| Crystal | Symmetry | System | Method | Remark | Enthalpy of formation [eV/atom] |
|---|---|---|---|---|---|
| Ag6GeMoS8 | Pm | - | DFT (PBE) | doubtful: it includes the strain energy of another functional's geometry | -0.2 |
| Li3Cu3PAs | P3m1 | - | PET-OMat-S (machine-learned potential) | - | -0.4 |
| Ru3Si2 | P-6m2 | - | WC | doubtful: it includes the strain energy of another functional's geometry | -0.1 |
| LiAg2Al | Pm-3m | - | PBEsol+D3(BJ) | doubtful: it includes the strain energy of another functional's geometry | -0.2 |
| Hf2WVO8 | Cmmm | - | DFT-LDA | - | -3.1 |
| SbB5N6 | P3m1 | - | DFT-LDA | doubtful: it includes the strain energy of another functional's geometry | -0.9 |
| PbMoSe4 | P3m1 | - | MS2 | doubtful: it includes the strain energy of another functional's geometry | 0.0 |
| TaMoSeTe3 | - | 2D sheet | DFT-LDA | - | -0.4 |